First-principles data

clean C54 TiSi2(001) surface, N atom (bonded to 2 C and Si, and to Ti of the surface; one of 2 alike) of intact adsorbed SiH2(NEt2)2, coverage 0.64 × 10¹⁴ cm⁻² by PBEsol ΔSCF on r²SCAN+rVV10 geometries (remark: not checked against measurements; the thin slab distorts; the surface is metastable, as it has a lower form; partly dissociated, with a bond stretched by over 18%) → core-level N 1s binding-energy shift (relative to N bonded to 2 C and Si in gaseous SiH2(NEt2)2, after adding the adsorbate-free surface's work function) -1.47 eV
polar orthorhombic (space group No. 29) Hf0.5Zr0.5O2 co-substituted with Gd (12.5% of cation sites) and Ce (6.25% of cation sites) plus compensating O-site vacancies (3.12% of O sites), zero stress, single Hf13Zr13Gd4Ce2O62 SQS, single domain, axis 1 ∥ long axis, axis 3 ∥ P (fluorite reference) by hybrid DFT (HSE06) (remark: not checked against measurements; the polar phase is strongly distorted; a more distorted form of the stress-free polar phase is lower) → piezoelectric tensor component e31 0.90 C/m², piezoelectric tensor component e32 -0.18 C/m², piezoelectric tensor component e15 0.15 C/m², piezoelectric tensor component e24 0.87 C/m²
alpha-cristobalite SiO2 (101) surface, single silanol coverage 4.9 /nm², reaction O-SiH(NMe2)2* + OH → O-Si(NMe2)2(OH)* + H (ligand's substitution by a radical; following O-H* + SiH(NMe2)3 → O-SiH(NMe2)2* + HNMe2; the grafted Si is bonded to one O of the surface), periodic surface cell, 1.63 nm² by HSE06-D3(BJ)//r²SCAN+rVV10 (remark: not checked against measurements) → E_rxn (separated products vs. separated reactants) -1.58 eV, E(separated products, best site found) − E(separated reactants) -1.89 eV, reaction energy to the adsorbed product state, referenced to the separated reactants, before desorption -1.61 eV, desorption energy E_des (gaseous product) 0.03 eV
Al adatom on freestanding monolayer 1T-HfS2 by hybrid DFT (HSE06) (remark: such sites, shapes and spins missed their lab check) → net magnetic moment from spin at q = +2 1 μ_B, d_min(Al–S) in charge state +2 2.32 Å, h_Al above the outer atomic plane (q = +2) 1.18 Å, net atomic charge of Al from Bader analysis, charge state +2 1.70 e, net magnetic moment from spin at q = +1 0.0 μ_B, d_min(Al–S) in charge state +1 2.68 Å
β-Si3N4, B–vacancy defect pair (B_Si–Vac_N), charge +1, spin 1/2, on the N site with 3 Si at a mean 1.73 Å, about Cs symmetry, nucleus: N with 3 Si at 1.70 to 1.76 Å, 1.7 Å from the atom with the most spin by r²SCAN on HSE06 geometries (remark: this charge is never the stable one; in a test radical the isotropic part was over 25% off the all-electron value) → isotropic ¹⁴N hfcc 13.8 MHz, dipolar hyperfine coupling T of ¹⁴N (A∥ = A_iso + 2T) 1.86 MHz
gaseous Ti(OMe)4, name: tetramethoxotitanium by ωB97M-V without VV10//ωB97X-D3(BJ) → μ 0.03 D
interstitial Mo atom in organosilicate glass (SiCOH) with CH3:Si = 1:1, Fermi energy at midgap by HSE06 on r²SCAN geometries (remark: not checked against measurements; the glass is a bond-switching model; a higher charge may be more stable) → ground-state charge state 1 e
hydroxylated anatase TiO2(001) (4.7 terminal OH per nm²) with adsorbed HBr, coverage 0.78 per nm², reacted: split into Br (unbound) and H (on O), 1 Br-H bond opened by ωB97M-V//r²SCAN+rVV10 (remark: not checked against measurements; the real surface's reconstruction is left out; other products may be lower) → reactive adsorption energy from the gas (negative if exothermic) -0.38 eV
a-In-Ga-Zn-O (In:Ga:Zn = 2:2:1) containing an H_i defect, H in a hydroxyl, charge state q = +1, hydroxyl O attached to Ga at 1.89 Å and to In at 2.17 Å, next O 1.72 Å from this H by DFT (r2SCAN) (remark: a learned potential made the glass; this method's wavenumbers just missed their lab check) → harmonic O–H stretch wavenumber 3140 1/cm, d(O–H) 0.994 Å, Bader atomic charge of H 0.62 e
Cu(111)/W(110)/Cu(111) heterostructure (fcc/bcc/fcc, 4 atomic planes of W), bottom layer first, near-coincidence cell with 9, 7 and 9 surface unit cells, strain no more than 1.7%, twist angles between neighbouring crystals' close-packed directions θ_1 = 7°, θ_2 = 7°, leads mutually twinned by r²SCAN + Landauer transport (remark: this method missed its lab check on sharp joins of pure metals; an idealized interface) → area-specific resistance 2.45 fΩ m², electron reflection coefficient R (mean) 73.2 %, Landauer–Büttiker conductance per unit area 0.2983 ×10¹⁵ S/m²
non-crystalline InGaZnO4, In atom (bonded to 6 O; 2.65 Å from the defect) at an O vacancy holding two H (charge +2; as one H on metal and a hydroxyl; the missing O was bonded to 3 In and 1 Zn; nearest metals In at 1.8 Å, Zn at 2.0 Å, In at 2.4 Å, In at 2.6 Å and Ga at 3.5 Å) by HSE06 on r²SCAN geometries (remark: such values missed their lab check, which had only other elements; a learned potential made the glass; includes a lasting rearrangement of the glass) → C_Q (e²qQ/h) of ¹¹⁵In -422 MHz
Ge in Fd-3m, ordered alloy with Ti on 1 of 16 Ge sites, neutral Ge15Ti cell of symmetry F-43m, in tension along [111], other stresses relaxed by DFT (r2SCAN) → ε_trans (⊥ load, ⊥ [1-10]) at ε_axial = +1% -0.2 %, ε_trans (⊥ load, ⊥ [1-10]) at ε_axial = +2.5% -0.5 %, ε_trans (⊥ load, ⊥ [1-10]) at ε_axial = +5% -1.0 %, ε_trans (⊥ load, ⊥ [1-10]) at ε_axial = +7.5% -1.5 %, ε_trans (⊥ load, ⊥ [1-10]) at ε_axial = +10% -1.8 %, ε_trans (⊥ load, ⊥ [1-10]) at ε_axial = +12.5% -2.2 %
reactant complex of the gas-phase ligand exchange Al(CH3CH(CH3)O)(CH3)2 + AlCl3 → Al(CH3CH(CH3)O)(CH3)Cl + Al(CH3)Cl2, spin-zero state by PW6B95-D3(BJ)//ωB97X-D3(BJ) (remark: not checked against measurements) → enthalpy change from the free reactants at 298 K -229.3 kJ mol⁻¹
perovskite compound CaHfO3, (110) thin film, 0% in-plane biaxial strain, P-1, pseudocubic setting with a ≤ b, single domain, clamped cell, 0 K by r²SCAN+rVV10 with PBEsol's Born charges and ε∞ (remark: not checked against measurements) → smallest eigenvalue of the static dielectric tensor 23.0, intermediate principal component of the diagonalized static dielectric tensor 24.5, max. principal static k-value 37.9
P21/c ZrO2 with 12.5% of the cations replaced by B, charge-balanced by O vacancies at 3.12% site concentration, 0 GPa, Zr28B4O62 quasirandom supercell, single configuration by DFT (r2SCAN) (remark: not checked against measurements) → shortest pseudocubic lattice parameter 5.162 Å, intermediate axis length of the pseudocubic unit cell 5.182 Å, longest pseudocubic lattice parameter 5.314 Å
gas-phase ion-pair formation e⁻ + HfCl4(PMe3) → HfCl3(PMe3)⁺ + Cl⁻ + e⁻ by r²SCAN-D4//ωB97X-D3(BJ) (remark: not checked against measurements) → minimum energy thermochemically required for the reaction at 0 K 6.98 eV
amorphous WO3, OH coverage 4.1 nm⁻² (native WOx model), reaction Ru(PhEt)(Et-chd) → Ru(PhEt)* + Et-chd (Ru(PhEt)(Et-chd) = (1-ethyl-1,4-cyclohexadiene)(ethylbenzene)ruthenium), simulation cell cross-section 1.46 nm² by HSE06-D3(BJ)//r²SCAN+rVV10 (remark: r2SCAN+rVV10 missed its lab check on barriers; a lower path may exist; from a constrained structure, not a true saddle; its electronic state is in doubt; may be too low, as electrons probably enter the slab's coarsely sampled conduction band; one patch of a glass that a learned potential made) → apparent activation energy relative to the separated reactants 0.09 eV
overlayer of NO on the Si-terminated hexagonal MoSi2(10-11) surface, cell cross-section 1.07 nm^2 by rev-vdW-DF2 (remark: the surface itself rearranges; at best metastable in rev-vdW-DF2) → φ (coverage 9.4 nm⁻²) 6.42 eV, average Bader charge per adsorbate at a coverage of 9.4 nm⁻² -1.77 e
Si(110) with a single fluorine atom chemisorbed on each first-layer silicon atom, etch step (*Si)SiF3 + *Si-F → *Si-*Si + SiF4(g) (SiF4 leaving, with a neighbour's F; once the site has reacted with 2 F2), supercell cross-section 1.25 nm² by r²SCAN+rVV10 (remark: the saddle covers only a later part of the step) → dipole change Δμ per cell along the outward surface normal (TS minus starting surface) 0.12 e Å, Hirshfeld (stockholder) charge of the reacting fluorine atom in the activated complex -0.08 e
clean NiSi(010) surface (indexed in Pnma with b as the shortest axis), surface Si atom (bonded to H, 4 Ni and Si; 0.1 Å above the adsorbate-free surface's top heavy atom) beside reacted HI (split into I (on Si) and H (on Si)), coverage 0.89 × 10¹⁴ cm⁻² by r²SCAN on r²SCAN+rVV10 geometries (remark: the thin slab distorts; the surface is metastable, as it has a lower form; other products may be lower) → atoms-in-molecules (AIM) charge on Si in the ground state 0.86 e, QTAIM charge of Si in the presence of the core hole, including the hole's charge -0.06 e
otherwise hydrogen-covered silicon (001)-(2×1) surface with SB steps in the rebonded configuration, reaction Si2H6(g) → SiH3* + SiH3* (dissociative adsorption; SiH3 goes to the Si atom and SiH3 to the Ge atom) at two neighbouring rebonded atoms at a step's foot (bare Si and bare Ge), periodic surface cell, 4.73 nm² by r²SCAN+rVV10 → transition-state interatomic distance of the Si–Si bond made in the reaction 2.82 Å, transition-state interatomic distance of the Si–Ge bond made in the reaction 3.14 Å, d(Si–Si) at the TS (bond cleaved) 2.40 Å, lower bound on the TS imaginary frequency 99 1/cm
gaseous BCl3(OMe2), name: trichloro(dimethyl ether)boron by PBE0-D3(BJ)//ωB97X-D3(BJ) (remark: not checked against measurements) → vertical ionization energy 10.01 eV, AIE 9.65 eV, AEA (anion consists of loosely bound fragments) 1.76 eV
orthorhombic LuRuGe in Pnma, #62, structure optimized with r2SCAN, axes chosen so that c > a > b by DFT (r2SCAN) → ⟨v_F⟩ 3.23 ×10⁵ m/s
the aqueous oxidation of the Si-Si bond of SiH2F-SiH3 (a cluster model of silicon) by H2O2, 3 further explicit waters, etchant at 1 mol/L, multistep oxidation by r²SCAN-D4/SMD//B3LYP-D4 (remark: this method missed its lab check; the change with temperature is unreliable) → common logarithm of the transition-state theory (TST) rate per bond per second in 1 molar etchant at 80 °C 5.7
amorphous In-Ga-Zn oxide (In:Ga:Zn = 1:1:2), O atom (neighbours Ga at 1.91 Å (which has 5 O), Zn at 1.92 Å (4 O), In at 2.09 Å (6 O), Zn at 2.43 Å (5 O)), defect-free, quenched sample 3, 1 eV broadening, energy scale calibrated to ZnO's measured peak by LAK with a full core hole on r²SCAN geometries (remark: such values missed their lab check; a learned potential made the glass) → onset energy of the oxygen K-edge NEXAFS spectrum at the 0.25 Mb level 531.99 eV, spectral centroid E_c of the oxygen K-edge absorption in the range 528 to 548 eV 538.67 eV, E_peak (O K-edge XAS, peak 1 of 4) 533.6 eV, hν at the 2nd of 4 O K-edge absorption maxima 535.9 eV, oxygen K-edge NEXAFS peak position (3rd peak out of 4) 539.0 eV, O K-edge XAS peak position (4th of 4 peaks) 544.8 eV
HfCl4 on an AlN(0001) slab with NH2 on three out of four top Al atoms and NH3 on the others, associative (non-dissociative) adsorption at 1.00 nm⁻² by r²SCAN+rVV10 (remark: the slab has an unscreened polarization field) → shortest bond from adsorbate Hf to surface N 2.29 Å, shortest donor-H-to-acceptor distance in N-H···Cl hydrogen bonds from the surface 2.18 Å, largest Hf-Cl bond length change, adsorbed minus free molecule 0.208 Å
gas-phase ion-pair dissociation e⁻ + WClBr3 → WBr3⁺ + Cl⁻ + e⁻ by B2GP-PLYP-D3(BJ)//ωB97X-D3(BJ) (remark: not checked against measurements; a ground state's spin is unsure) → minimum energy thermochemically required for the reaction at 0 K 8.32 eV
TiN(100) (clean surface), reaction Ru(chd)(CO)3 → C9H7O3Ru* + H* (by C-H scission, on the surface's metal atoms; Ru(chd)(CO)3 = tricarbonyl(1,3-cyclohexadiene)ruthenium) at a full inhibitor layer of acetic acid (bound by AcOH → C2H3O2* + ½ H2; 5.6 per nm²), simulation cell cross-section 1.78 nm² by optB88-vdW//r²SCAN+rVV10 (remark: not checked against measurements; from a constrained structure, not a true saddle) → apparent activation energy relative to the separated reactants 3.45 eV, ΔE_TS, inhibited minus uninhibited surface, each at its best site 3.61 eV
S segregated to the coincidence interface between Cu(111) and N-terminated wurtzite AlN(000-1), solute on an Cu site 3.0 Å from the interface, one per 0.72 nm², 13:9 cell match, 13.9° rotation, AlN strain -2.2% and -2.2% by DFT (r2SCAN) (remark: not checked against measurements; an idealized interface, with no sites tried inside the AlN) → E_seg vs. substitutional solute in bulk Cu (E_seg < 0: segregation favored) -0.61 eV
bare tetragonal W2N(001), of the β-Mo2N type, MoO2Cl2 adsorbed, simulation cell cross-section 1.46 nm² by r²SCAN+rVV10 (remark: the slab has a lower form) → closest approach of the molecule's O to any surface W atom 1.94 Å, closest approach of the molecule's Cl to any surface W atom 2.45 Å, adsorption-induced elongation of the molecule's longest-stretched Mo-Cl bond 12 %, net molecular charge in the adsorbed state (Bader partitioning) -1.81 e
substitutional hydrogen at the O site in the 180° polarization domain wall lying on (010) in Pca2_1 HfO2, Pbca-like boundary, tetragonal distortion in antiphase, polar layers in registry, net defect charge +1 e, at reduced coordinates (0.25, 0.25, 0.25) of the nonpolar parent phase, 4-fold O site, one defect every 53 Å² of boundary by r²SCAN+rVV10 (remark: not checked against measurements; uncorrected for its images' field, which can attract the wall) → defect–wall interaction energy, with attraction counted as positive -0.001 eV, abs(ΔE) between the two domains 0.000 eV
orthorhombic Si2ON2 in Cmc21, #36, Mg dopant on a Si site by hybrid DFT (HSE06) (remark: this charge state isn't settled) → nearest-neighbour distance d_NN of Mg (neighbour: O), charge -1 1.82 Å, off-center displacement of Mg (charge state -1) 0.27 Å, nearest-neighbour distance d_NN of Mg (neighbour: O), charge -2 1.84 Å, off-center displacement of Mg (charge state -2) 0.16 Å